{"compound": "CaZn2F6", "space_group": "P-31m", "method": "HSE06 hybrid DFT", "computed direct band gap [eV]": 7.54}